Crystal; Case; Functional; Remark; Initial-state O 1s core-level binding energy shift relative to the O average in the defect-free film [eV]; O 1s BE shift (initial state only, same atom, defective minus pristine) [eV]
amorphous InGaZnO4 of low density (5.53 g/cm³); "O atom (bonded to 1 In, 1 Ga and 2 Zn; 3.11 Å from the defect) at interstitial H (charge -1; as H on metal; nearest metals Zn at 1.6 Å, Zn at 1.7 Å, In at 2.3 Å, Ga at 3.3 Å and Zn at 3.5 Å)"; r²SCAN; "not checked against measurements; a learned potential made the glass; usually not the lowest form at this charge; without the cell's charged background, about 0.2 eV higher per unit of positive charge; with the core hole its sign may differ"; -0.13; -0.14